Computed values

- BaZnClF3 (Cmc21), (110) surface: DFT-r2SCAN ionization potential (IP) 7.03 eV
- LiCr(CO₃)₂(0001) (R3̄, #148): r2SCAN+U ionization potential (IP) 5.91 eV
- beta-TaON(1 1 1̄) (P2₁/c, #14): DFT-r2SCAN ionization potential (IP) 6.54 eV
- Ca₁₁Fe₂N₁₀(0 1 0) (Cm, #8): DFT-r2SCAN ionization potential (IP) 1.96 eV
- Li₃La₅Ti₆Nb₂O₂₆(0 0 1) (P2, #3): DFT-r2SCAN ionization potential (IP) 5.34 eV
- Na₂HfO₃(1 0 1̄) (C2/m, #12): DFT-r2SCAN ionization potential (IP) 5.19 eV
- SbTeI(2 0 1̄) (C2/m, #12): r2SCAN+D4 ionization potential (IP) 5.73 eV
- NaY₂RuIrH₁₂(112̄0) (R3m, #160): DFT-r2SCAN ionization potential (IP) 5.07 eV
- SbSiTe3 (R-3), (0001) surface: r2SCAN+rVV10 ionization potential (IP) 4.95 eV
- YScO₃(112̄0) (P6₃cm, #185): DFT-r2SCAN ionization potential (IP) 5.95 eV
- TlBiSe2 (R-3m), (0001) surface: r2SCAN+rVV10 ionization potential (IP) 4.31 eV
- SrGd₂O₄(0 0 1) (Pnma, #62): DFT-r2SCAN ionization potential (IP) 5.10 eV
- Rb₃TbF₆(1 0 1) (I4/mmm, #139): DFT-r2SCAN (remark: 4f levels left out) ionization potential (IP) 6.31 eV
- Zn2Mo3O8 (P63mc), (10-10) surface: r2SCAN+U ionization potential (IP) 4.69 eV [experiment: Zn2Mo3O8 (P63mc): ionisation energy 6.3 eV (film)]
- Sr₂SnO₄(0 0 1) (P4₂/ncm, #138): DFT-r2SCAN ionization potential (IP) 4.41 eV
- gamma-MnS(101̄0) (P6₃mc, #186): r2SCAN+rVV10 ionization potential (IP) 5.94 eV